First-principles data

YNbSe₄ (yttrium niobium selenide) in C2/c, under biaxial strain of -2% in the (010) plane | DFT-HSE06 | energy relative to the unstrained structure: 8.220 meV per atom | average in-plane normal stress (+ tensile, − compressive): -2.705 GPa
calcium trisulfide (CaS₃) in Aea2, under biaxial strain of -2.25% in the (001) plane | GAM | energy relative to the unstrained structure: 4.050 meV per atom | average in-plane normal stress (+ tensile, − compressive): -1.197 GPa
AlIn₄P₄Sb in Imm2 | OFR2 | calculated minimum direct energy gap: 0.430 eV
MoRhAl intermetallic in I4mm | DFT-HSE06 | DOS within ~0.2 eV of E_F: 0.442 states/eV per atom | Fermi-surface average of v_F: 3.501 10⁵ m/s | G_VRH: 129.8 GPa | Hill Young's modulus E_H: 329.2 GPa | Poisson's ratio ν_H in the Hill approximation: 0.268 | longitudinal wave speed c_L in a polycrystal: 6.775 km s⁻¹
GaAg₂BO₄ in I4̄, under biaxial strain of -0.75% in the (001) plane | MACE-MPA-0+D3(BJ) (machine-learned potential) | energy relative to the unstrained structure: 0.502 meV per atom | average in-plane normal stress (+ tensile, − compressive): -0.957 GPa
AlIn₄As₄Sb in R3m, sheared by +0.75% between the [11̄00] and [112̄0] axes | PET-MAD-S 1.6+D3(BJ) (machine-learned potential) | frequency of the lowest Γ-point optical mode (negative values denote imaginary frequencies): 29.83 cm⁻¹
TaZnAl₂ intermetallic in P4/mmm | DFT-PBEsol | θ_D from the mean sound velocity: 415.0 K
NbNi₅ intermetallic in F4̄3m | DFT-HSE06 | DOS within ~0.2 eV of E_F: 0.439 states/eV per atom | G_VRH: 110.3 GPa | Hill Young's modulus E_H: 285.4 GPa | C11: 361.6 GPa | C12: 164.9 GPa | C44: 119.1 GPa